Q: What does r2SCAN give for CaAg3Au [I4mm]?
A: The L* value is 88, the colour parameter a* is -3, the CIELAB b* is 9 and the chroma (C*ab) is 9.

Q: What does r2SCAN give for RhSrN [#131]?
A: The L* value is 69, the colour parameter a* is 15, the CIELAB b* is -4 and the chroma (C*ab) is 16.

Task: estimate the r2SCAN result for In₃CuBa [#107].
Answer: L* value 78, colour parameter a* 4, CIELAB b* -1 and chroma (C*ab) 4

Q: What does r2SCAN give for Co4ZnGa11 [P2/m]?
A: The L* value is 75, the colour parameter a* is 0.00, the CIELAB b* is -2 and the chroma (C*ab) is 2.

Task: estimate the r2SCAN result for Ga₂AgMgBa [#44].
Answer: L* value 82, colour parameter a* -5, CIELAB b* 4 and chroma (C*ab) 7

Q: What does r2SCAN give for MoTiZr [#74]?
A: The L* value is 83, the colour parameter a* is -3, the CIELAB b* is 1 and the chroma (C*ab) is 3.

Task: estimate the r2SCAN result for Hf2AuC [Cmcm].
Answer: L* value 74, colour parameter a* -3, CIELAB b* 4 and chroma (C*ab) 5

Q: What does r2SCAN give for Pt₄RhTa₅ [#123]?
A: The L* value is 82, the colour parameter a* is -1, the CIELAB b* is 3 and the chroma (C*ab) is 4.